According to r2SCAN, the (10-12) surface plane of hexagonal Dy5Tl3 intermetallic in P63/mcm has a work function Φ of 3.66 eV.